Compound, Symmetry, Case, Theory, Remark, Result
PbO, "Pmn21, orthorhombic", +1.6% (010) biaxial strain, rev-vdW-DF2, -, elastic strain energy 1.736 meV/atom; mean in-plane stress (negative in compression) 1.096 GPa
Zn2NCl, "P3m1, trigonal", +1% (0001) biaxial strain, PBE+D3(BJ), -, elastic strain energy 1.862 meV/atom; mean in-plane stress (negative in compression) 1.847 GPa
TiZrBa2O6, "P4/mmm, tetragonal", +3% (001) biaxial strain, rigid-ion Morse (force field), -, elastic strain energy 23.12 meV/atom; mean in-plane stress (negative in compression) 8.359 GPa
NbAlLu4O10, "Cc, monoclinic", +1.5% (001) biaxial strain, DFT-PBE, doubtful, elastic strain energy 3.031 meV/atom
ordered W0.75Mo0.25O3, "I4mm, tetragonal", -2.4% (001) biaxial strain, SevenNet-l3i5 (machine-learned potential), -, elastic strain energy 21.93 meV/atom; mean in-plane stress (negative in compression) -9.489 GPa
ordered Si0.5Sn0.5, "R3m, rhombohedral", sheared by +1.8% between the [1-100] and [11-20] axes, PET-OMat-S (machine-learned potential), -, elastic strain energy 0.844 meV/atom; shear stress 0.566 GPa
AgO4I, I-42m, +1.6% biaxial strain in the (001) plane, PBE+D3, -, elastic strain energy 2.203 meV/atom; mean in-plane stress (negative in compression) 1.282 GPa
ordered Si0.5Ge0.5, "Ama2, orthorhombic", sheared by +1.5% between the [001] and [010] axes, DFT-PBE, -, elastic strain energy 1.034 meV/atom; shear stress 0.985 GPa
ε-Ti2N, -, "+1% biaxial strain parallel to (001), zero out-of-plane strain", PET-OMat-S (machine-learned potential), -, elastic strain energy 3.873 meV/atom; mean in-plane stress (negative in compression) 4.686 GPa
fluorite-type In2Pt, -, "+2% biaxial strain parallel to (001), zero out-of-plane strain", PET-OMat-S (machine-learned potential), -, elastic strain energy 9.463 meV/atom; mean in-plane stress (negative in compression) 3.204 GPa
Al2CuCo, "Cmme, orthorhombic", +3% (001) biaxial strain, PET-OMAD-S (machine-learned potential), -, elastic strain energy 22.39 meV/atom; mean in-plane stress (negative in compression) 9.330 GPa
MgLa2TiO6, P21/c, +1.5% shear strain between [010] and [100], DFT-PBEsol, -, elastic strain energy 0.705 meV/atom; shear stress 1.246 GPa
InN, F-43m, -3% biaxial strain in the (001) plane, DFT-PBE, -, elastic strain energy 12.93 meV/atom; mean in-plane stress (negative in compression) -4.358 GPa
dolomite-type BaB2TiO6, -, +3% [0001] uniaxial strain, DFT-PBEsol, -, elastic strain energy 1.502 meV/atom; tension-positive uniaxial stress 1.612 GPa
Ge3Si, R3m, +2.4% biaxial strain in the (11-20) plane, Tersoff (force field), -, elastic strain energy 13.76 meV/atom; mean in-plane stress (negative in compression) 4.014 GPa
ordered WS1.5Te0.5, "Pmc21, orthorhombic", -3.6% [100] uniaxial strain, PET-OMat-S+D3(BJ) (machine-learned potential), -, elastic strain energy 16.02 meV/atom; tension-positive uniaxial stress -7.469 GPa
GeSi2O6, C2, +0.5% biaxial strain in the (001) plane, DFT-PBE, -, elastic strain energy 0.013 meV/atom; mean in-plane stress (negative in compression) 0.379 GPa
tausonite (TiSrO3), -, "-3.6% biaxial strain parallel to (110), zero out-of-plane strain", MACE-MPA-0+D3(BJ) (machine-learned potential), -, elastic strain energy 46.14 meV/atom; mean in-plane stress (negative in compression) -18.64 GPa
Bi4Pb7Se13, "C2/m, monoclinic", +1% [100] uniaxial strain, PET-OMAD-S (machine-learned potential), -, elastic strain energy 0.293 meV/atom; tension-positive uniaxial stress 0.323 GPa
Sn3Hf3N8, "R-3m, rhombohedral", -1% (11-20) biaxial strain, DFT-PBEsol, -, elastic strain energy 3.394 meV/atom; mean in-plane stress (negative in compression) -3.998 GPa
NbTaC, "P3m1, trigonal", -3% [0001] uniaxial strain, PET-OMAD-S (machine-learned potential), -, elastic strain energy 12.37 meV/atom; tension-positive uniaxial stress -9.737 GPa
NiCoGe2, "Pmn21, orthorhombic", +2% (001) biaxial strain, PET-OMAD-S (machine-learned potential), -, elastic strain energy 5.960 meV/atom; mean in-plane stress (negative in compression) 3.633 GPa
CdZn4S4Se, R3m, +0.75% biaxial strain in the (0001) plane, Stillinger-Weber (force field), -, elastic strain energy 1.053 meV/atom; mean in-plane stress (negative in compression) 1.055 GPa
AlGaIn2P4, "Cm, monoclinic", -1% (001) biaxial strain, DFT-PBEsol, -, elastic strain energy 1.851 meV/atom; mean in-plane stress (negative in compression) -1.319 GPa